Calculated properties

Within DFT (r2SCAN), the (110) surface of Sr2La2O5 in Cmce is found to have a surface energy σ of 0.92 J/m^2.

hexagonal Fe₆Ge₂B in No. 189 (double counting: fixed, kelvin: 600) was studied in r²SCAN+DMFT at 600 K with a fixed double counting, paramagnetic, where its PM-state E_gap (DMFT) equals 0.0 eV and its maximum persistent local magnetic moment along one axis in the paramagnetic state (DMFT) equals 1.64 μB.

Within r²SCAN+rVV10, triclinic Ag₈Hg₁₆In₇NbSe₃₂ (0 1 0) in No. 1 is found to have a surface energy σ of 0.35 J/m^2.

Within DFT (r2SCAN), tetragonal Zr-Co-Bi compound Zr₄CoBi₂ (1 1 0) in No. 140 is found to have a r2SCAN energy change on adsorption of NH₃ without dissociation of -0.95 eV.

Within r²SCANh, monoclinic BeSiAsP in No. 9 is found to have a computed Eg of 1.80 eV.

Within DFT (r2SCAN), Fe2Pt in I4/mmm is found to have a weighted surface energy γ̄ (Wulff shape) of 1.93 J/m^2, a flatness of the minimum-surface-energy crystal shape of 1, an elongation ratio of the Wulff shape of 1.061, a degree of sphericity of the equilibrium crystal habit of 0.94 and a formation energy of a 5-nanometer particle of 0.004 eV per atom.

tetragonal titanium silicide Ti₃Si₂ (0 0 1) in No. 127 (slab: large) was studied in BEEF-vdW, on RPBE's structures, where its H adsorption energy (BEEF-vdW) equals -1.04 eV.

Ba2Y2O5 in Ima2 was studied in DFT (r2SCAN), where its density ρ equals 5.29 g cm⁻³, its energy above the convex hull of competing phases equals 53 meV/atom and its cohesive energy (E_coh) equals 6.30 eV per atom.